DFT results

trigonal CsLuS$_2$O$_8$ (P-3m1) was studied in EV93, where its calculated smallest direct gap equals 5.968 eV.

Mg3HgS2Te2 (P3m1) was studied in DFT (PBEsol), where its formation energy equals -0.86 eV per atom.

Within DFT (r2SCAN), MnNi3Ga2 (P-3m1) (-1.5% biaxial strain in the (0001) plane) is found to have a lowest optical phonon at the zone centre (negative if imaginary) of 89.54 cm⁻¹.

Within revTPSS, tetragonal intermetallic V$_3$Pd$_2$ (I4/mmm) is found to have a density of states within about 0.2 eV of the Fermi level of 0.908 states/eV per atom.

hexagonal ordered Si$_{0.5}$Sn$_{0.5}$ (P6$_3$mc) was studied in hybrid DFT (HSE06), where its density equals 4.498 g/cm³, its mean distance to the nearest neighbour equals 2.600 Å, its lattice constant a equals 4.246 Å, its lattice constant c equals 27.77 Å and its mean distance from the Sn site to its 4 nearest neighbours equals 2.601 Å.

Within r2SCAN+rVV10, rhombohedral CrF$_6$ (chromium fluoride) (R-3) (4 GPa) (remark: doubtful) is found to have a calculated band gap of 2.05 eV.

Within rigid-ion Morse (force field), trigonal Ba$_2$SrZr$_3$O$_9$ (barium strontium zirconium oxide) (P3m1) (remark: doubtful) is found to have an elastic constant C44 of 126.7 GPa, a Poisson's ratio (Hill average) of 0.261, a longitudinal speed of sound in a polycrystal of 7.337 km/s, a transverse speed of sound in a polycrystal of 4.171 km/s and an elastic Debye temperature of 564.3 K.

RbPbTlBr6 (P312) (+0.75% biaxial strain in the (11-20) plane) was studied in DFT (r2SCAN), where its calculated smallest direct gap equals 1.882 eV.

Within Stillinger-Weber (force field), Cd3Zn2S4Se (R3m) (-0.5% uniaxial strain along [11-20]) is found to have a lowest optical phonon at the zone centre (negative if imaginary) of 47.32 cm⁻¹.

Within PBEsol+D3, trigonal Ca$_3$Se$_2$Te (P-3m1) is found to have an electron effective mass of 0.35 electron masses.

GaAl2BN4 (I-4) (-2% biaxial strain in the (001) plane) was studied in PBEsol on HSE06 bands+SOC, where its electron mobility at 300 K (mean over directions) equals 497.1 cm²/(V s), its electron mobility at 300 K (in the strained plane, on average) equals 562.2 cm²/(V s), its electron mobility at 300 K (normal to the strained plane) equals 367.1 cm²/(V s), its hole mobility at 300 K (mean over directions) equals 79.01 cm²/(V s), its hole mobility at 300 K (in the strained plane, on average) equals 80.55 cm²/(V s) and its hole mobility at 300 K (normal to the strained plane) equals 75.95 cm²/(V s).

hexagonal TiVAlN (titanium vanadium aluminum nitride) (P-6m2) was studied in DFT (LDA), where its density of states within about 0.2 eV of the Fermi level equals 0.629 states/eV per atom.